Q: What does harmonic transition-state theory on optB88-vdW//rev-vdW-DF2 give for the reaction Ni(CO)* → Ni* + CO* on Si-terminated NiSi2(111) precovered with 15.6 Ni per nm² (surface cell area 1.15 nm²) (remark: the same calculation in rev-vdW-DF2 missed its lab check on clean surfaces' barriers)?
A: The decadic logarithm of the forward rate coefficient in s⁻¹ at 200 °C is 2.2, the decadic logarithm of the forward rate coefficient in s⁻¹ at 300 °C is 3.9, the decadic logarithm of the forward rate coefficient in s⁻¹ at 400 °C is 5.1 and the log10(k_rev/s⁻¹) at 300 °C, per site at unit coverages is 6.5.

Task: estimate the harmonic transition-state theory on rev-vdW-DF2 result for H transfer from adsorbed C₂H₅ to the Mo/Si-terminated tetragonal MoSi₂(110) surface to give C₂H₄* and H* (remark: this method missed its lab check on barriers).
Answer: decadic logarithm of the forward rate coefficient in s⁻¹ at 200 °C 7.6, decadic logarithm of the forward rate coefficient in s⁻¹ at 300 °C 8.5, decadic logarithm of the forward rate coefficient in s⁻¹ at 400 °C 9.1 and log10(k_rev/s⁻¹) at 300 °C, per site at unit coverages 6.2

Q: What does harmonic transition-state theory on optB88-vdW//rev-vdW-DF2 give for the reaction Si2H6* + F* → SiH3SiH2* + HF* on Mo(110) precovered with 7.1 F per nm² (1.12 nm² cell) (remark: the same calculation in rev-vdW-DF2 missed its lab check on clean surfaces' barriers; the layer rearranges into a higher form than its reference, and a lower one may exist; an adsorbate has partly split; an adsorbed state may be short-lived; it may split as it lands; the barrier may be far too high, as the path may not begin at the reactant's lowest pose)?
A: The log10(kf/s⁻¹) at 200 °C, per site at unit coverages is -13.1, the log10(kf/s⁻¹) at 300 °C, per site at unit coverages is -8.5 and the log10(kf/s⁻¹) at 400 °C, per site at unit coverages is -5.2.

Task: estimate the harmonic transition-state theory on rev-vdW-DF2 result for the reaction cyclo[C(CH3)N(CH3)SiH2N(CH3)]* → SiH2N(C(CH3)(NCH3))(CH3)* on Ni/Si-terminated NiSi(010) (axes b < a < c) (remark: this method missed its lab check on barriers).
Answer: decadic logarithm of the forward rate coefficient in s⁻¹ at 200 °C 8.7, decadic logarithm of the forward rate coefficient in s⁻¹ at 300 °C 9.5, decadic logarithm of the forward rate coefficient in s⁻¹ at 400 °C 10.1 and common logarithm of the rate constant of the back reaction in s⁻¹ at 300 °C 8.7

Q: What does harmonic transition-state theory on rev-vdW-DF2 give for the reaction Al(C2H5)(Cp)* → Al(C2H5)* + (Cp)* on Al/Ir-terminated IrAl(110) (remark: this method missed its lab check on barriers; an adsorbate's ring lies on the surface, and has nearly left its metal; the barrier may be too low, as DFT didn't follow the whole path)?
A: The decadic logarithm of the forward rate coefficient in s⁻¹ at 200 °C is 0.2, the decadic logarithm of the forward rate coefficient in s⁻¹ at 300 °C is 2.5 and the decadic logarithm of the forward rate coefficient in s⁻¹ at 400 °C is 4.1.

Q: What does harmonic transition-state theory on optB88-vdW//rev-vdW-DF2 give for SiCl₄* dissociation to SiCl₃* + Cl* on the Ru/Si termination of CsCl-type RuSi(110), Cl-precovered at 6.2 nm⁻² (surface cell area 0.97 nm²) (remark: the same calculation in rev-vdW-DF2 missed its lab check on clean surfaces' barriers; the search may have missed a lower arrangement of the layer; may be too fast, as any rise to the separated fragments isn't counted; DFT didn't follow the whole path)?
A: The decadic logarithm of the forward rate coefficient in s⁻¹ at 200 °C is -4.7, the decadic logarithm of the forward rate coefficient in s⁻¹ at 300 °C is -1.9, the decadic logarithm of the forward rate coefficient in s⁻¹ at 400 °C is 0.2 and the common logarithm of the reaction probability per surface collision from the gas phase at 300 °C, layer blocking not included is -14.0.

Task: estimate the harmonic transition-state theory on RPBE//rev-vdW-DF2 result for the surface reaction ZrF₄* + AlCl₃* → AlCl₃F* + ZrF₃* on an Al-terminated (110) slab of D0_23 ZrAl₃.
Answer: log10(kf/s⁻¹) at 200 °C, per site at unit coverages 0.4, log10(kf/s⁻¹) at 300 °C, per site at unit coverages 2.6, log10(kf/s⁻¹) at 400 °C, per site at unit coverages 4.2 and log10(k_rev/s⁻¹) at 300 °C, per site at unit coverages 9.6

Q: What does harmonic transition-state theory on optB88-vdW//rev-vdW-DF2 give for the CHCCHCO* fragmentation step giving CHCCH* + CO* on a RuAl(110) slab with an Al/Ru mixed termination (remark: the same calculation in rev-vdW-DF2 missed its lab check on barriers)?
A: The decadic logarithm of the forward rate coefficient in s⁻¹ at 200 °C is 6.3, the decadic logarithm of the forward rate coefficient in s⁻¹ at 300 °C is 7.6, the decadic logarithm of the forward rate coefficient in s⁻¹ at 400 °C is 8.5, the log10(k_rev/s⁻¹) at 300 °C, per site at unit coverages is 3.8 and the log10 of the reactive sticking coefficient at 300 °C is 0.0.

Q: What does harmonic transition-state theory on RPBE//rev-vdW-DF2 give for the reaction CO* → C* + O* on Al/Co-terminated CoAl(110) precovered with 6.6 O per nm² (0.91 nm² cell) (remark: the program warned about an electronic state)?
A: The decadic logarithm of the forward rate coefficient in s⁻¹ at 200 °C is -7.5, the decadic logarithm of the forward rate coefficient in s⁻¹ at 300 °C is -4.1 and the decadic logarithm of the forward rate coefficient in s⁻¹ at 400 °C is -1.7.

Task: estimate the harmonic transition-state theory on rev-vdW-DF2 result for the reaction Pt(CH3)3(Cp)* → Pt(cyclo[CCHCHCHCH])(CH3)3* + H* on Si-terminated PtSi(011) (axes b < a < c) precovered with 17.7 Pt per nm² (1.58 nm² cell) (remark: this method missed its lab check on clean surfaces' barriers; an adsorbed state may be short-lived; the surface itself rearranges; may be too fast, as any rise to the separated fragments isn't counted).
Answer: decadic logarithm of the forward rate coefficient in s⁻¹ at 200 °C 4.8, decadic logarithm of the forward rate coefficient in s⁻¹ at 300 °C 6.3 and decadic logarithm of the forward rate coefficient in s⁻¹ at 400 °C 7.4

Q: What does harmonic transition-state theory on rev-vdW-DF2 give for the reaction CO* → C* + O* on Si-terminated tetragonal WSi2(112) precovered with 9.6 CO per nm² (surface cell area 1.24 nm²) (remark: this method missed its lab check on clean surfaces' barriers; the surface itself rearranges; an adsorbed state may be short-lived; the layer has a lower arrangement that the search missed; the search may have missed a lower arrangement of the layer; may include a further rebuilding of the surface; the layer is metastable)?
A: The decadic logarithm of the forward rate coefficient in s⁻¹ at 200 °C is 2.2, the decadic logarithm of the forward rate coefficient in s⁻¹ at 300 °C is 3.9 and the decadic logarithm of the forward rate coefficient in s⁻¹ at 400 °C is 5.1.

Task: estimate the harmonic transition-state theory on RPBE//rev-vdW-DF2 result for the H-transfer step from adsorbed NH₂ to the Rh(100) surface, NH₂* → NH* + H*.
Answer: decadic logarithm of the forward rate coefficient in s⁻¹ at 200 °C 2.3, decadic logarithm of the forward rate coefficient in s⁻¹ at 300 °C 4.2, decadic logarithm of the forward rate coefficient in s⁻¹ at 400 °C 5.6 and log10(k_rev/s⁻¹) at 300 °C, per site at unit coverages 2.6

Q: What does harmonic transition-state theory on optB88-vdW//rev-vdW-DF2 give for the reaction Al(iPr-amd)(CH3)* → Al(CH3)* + iPr-amd* on Al/Cu-terminated θ-CuAl2(101) (iPr-amd: N,N'-diisopropylacetamidinate) (remark: the same calculation in rev-vdW-DF2 missed its lab check on barriers; the surface itself rearranges)?
A: The decadic logarithm of the forward rate coefficient in s⁻¹ at 200 °C is -1.4, the decadic logarithm of the forward rate coefficient in s⁻¹ at 300 °C is 0.9, the decadic logarithm of the forward rate coefficient in s⁻¹ at 400 °C is 2.6 and the log10(k_rev/s⁻¹) at 300 °C, per site at unit coverages is 3.8.

Q: What does harmonic transition-state theory on RPBE//rev-vdW-DF2 give for bond cleavage in HCOOH* yielding COOH* and H* on the (111) facet of Ir after preadsorption of 1.2 C5H4Et per nm² (surface cell area 1.61 nm²) (remark: the reactant is unbound in this method, so this means little)?
A: The decadic logarithm of the forward rate coefficient in s⁻¹ at 200 °C is 5.3, the decadic logarithm of the forward rate coefficient in s⁻¹ at 300 °C is 6.4 and the decadic logarithm of the forward rate coefficient in s⁻¹ at 400 °C is 7.2.

Q: What does harmonic transition-state theory on r2SCAN+rVV10//rev-vdW-DF2 give for SiBrI* scission to SiBr* + I* on Si-terminated ZrSi₂ (021) (axis convention c < a < b) (remark: the same calculation in rev-vdW-DF2 missed its lab check on barriers)?
A: The decadic logarithm of the forward rate coefficient in s⁻¹ at 200 °C is 10.5, the decadic logarithm of the forward rate coefficient in s⁻¹ at 300 °C is 10.9, the decadic logarithm of the forward rate coefficient in s⁻¹ at 400 °C is 11.1 and the log10(k_rev/s⁻¹) at 300 °C, per site at unit coverages is 1.2.

Task: estimate the harmonic transition-state theory on optB88-vdW//rev-vdW-DF2 result for the reaction SiCH3* → CH3* + Si* on Ni-terminated δ-Ni2Si(100) (axes b < a < c) precovered with 13.4 Si per nm² (surface cell area 1.05 nm²) (remark: the same calculation in rev-vdW-DF2 missed its lab check on clean surfaces' barriers; the surface itself rearranges).
Answer: decadic logarithm of the forward rate coefficient in s⁻¹ at 200 °C -5.4, decadic logarithm of the forward rate coefficient in s⁻¹ at 300 °C -2.3, decadic logarithm of the forward rate coefficient in s⁻¹ at 400 °C 0.0 and log10(k_rev/s⁻¹) at 300 °C, per site at unit coverages -5.8